First-principles data

We ran r²SCAN+rVV10 on the reaction Ni(CO)4 → Ni(CO)3* + CO* (dissociative adsorption) on Ru(0001) clean surface (surface supercell of 1.01 nm²) (remark: other bonds change too) and found that its zero-point-energy correction to the energy barrier from the initial state of the path is -0.01 eV, its change in the transition-state energy on including ZPE, versus separated reactants is -0.03 eV and its change in zero-point energy from the separated reactants to the product is -0.02 eV.

When gaseous Ga(NEtMe)2⁻ (singlet, anion of: bis(ethylmethylamido)gallium) is calculated with ωB97X-D3(BJ), the minimum Ga–N distance between central atom and ligand is 1.966 angstrom, the longest Ga–N distance from the central atom to a ligand is 1.976 angstrom and the θ(N–Ga–N) is 98 degrees.

When a pair made of H in an interstitial position and a Ca dopant on a Zr site (H_i–Ca_Zr) in baddeleyite (zirconium(IV) oxide) (charge -1, C1 symmetry, local vibrational mode: the 2nd highest of 2, a bend or wag of H across its bond to O) is calculated with HSE06 at r²SCAN's lattice, the harmonic vibrational frequency is 1196 1/cm.

When a Zn atom (bonded to 4 O at 1.95 to 2.15 Å) in amorphous ternary oxide containing gallium and zinc in a mole ratio of 1 to 2 (pristine, quenched model 1) is calculated with r²SCAN with semicore states (remark: such values missed their lab check; a learned potential made the glass), the ⁶⁷Zn NQCC (C_Q) is 24.8 MHz.

When dissociative electron ionisation of an isolated SO2(OH) molecule into SO(OH)⁺, atomic oxygen and 2 outgoing electrons is calculated with CCSD(T)//ωB97X-D3(BJ) (remark: not checked against measurements), the reaction threshold energy from thermochemistry at 0 K is 12.49 eV.

We ran r²SCAN with HSE06 band edges on an Al dopant on a Ti site (Al_Ti) in tausonite (strontium titanium trioxide) (Δμi = 0 for all elements, relative to the elemental phases) (remark: not checked against measurements) and found that its formation energy with the Fermi level at midgap is 1.91 eV and its stable charge state q at midgap EF is -1 e.

We ran r²SCAN+rVV10 on Mg cluster with 3 atoms on W(110) (not reacted with the substrate) (remark: this method missed its lab check; a much lower form may have been missed; the program warned about an electronic state) and found that its energy of the heaped or upright form less the flat-lying form is 4.02 eV.

We ran rev-vdW-DF2//r²SCAN+rVV10 on bis(dimethylamino)dimethylsilane adsorbed on bare C54-TiSi2(001) (1.57 nm² cell) (remark: not checked against measurements; the slab has a lower form) and found that its E_ads of the molecule (negative = bound) is -1.21 eV.